Simulation summary

Compound  Space group  Case  Theory  Remark  ΔE$_{sub}$ [eV]
AlSc$_{3}$YN$_{5}$  No. 160  S$_\text{N}$ (site 1 of 5), 1 in 15  GGA-PBEsol  doubtful: it includes the strain energy of another functional's geometry  1.14
HfZrC2  R-3m  B substituting for C, 1 in 14  GGA-PBEsol  -  1.10